Calculations on CdZn4Se3Te2 (R3m) with PET-MAD-S 1.6 (machine-learned potential) yield an elastic constant C44 of 20.01 GPa, a Poisson's ratio (Hill average) of 0.298, a longitudinal speed of sound in a polycrystal of 3.864 km/s, a transverse speed of sound in a polycrystal of 2.072 km/s and an elastic Debye temperature of 232.2 K. Calculations on LiAgGa2Te4 (I-42m) with PET-OMAD-S+D3(BJ) (machine-learned potential) yield an elastic constant C44 of 15.43 GPa, a Poisson's ratio (Hill average) of 0.349, a longitudinal speed of sound in a polycrystal of 3.269 km/s, a transverse speed of sound in a polycrystal of 1.576 km/s and an elastic Debye temperature of 173.5 K. Calculations on B2NP (P-4m2) with PET-OMat-S (machine-learned potential) yield an elastic constant C44 of 210.5 GPa, a Poisson's ratio (Hill average) of 0.160, a Vickers hardness (empirical estimate) of 29.19 GPa, a longitudinal speed of sound in a polycrystal of 12.22 km/s, a transverse speed of sound in a polycrystal of 7.772 km/s and an elastic Debye temperature of 1240 K. Calculations on ordered MgSi0.5Ge0.5Bi2 (I-4) with PET-OMat-S (machine-learned potential) yield an elastic constant C44 of 15.09 GPa, a Poisson's ratio (Hill average) of 0.364, a longitudinal speed of sound in a polycrystal of 2.786 km/s, a transverse speed of sound in a polycrystal of 1.287 km/s and an elastic Debye temperature of 131.7 K.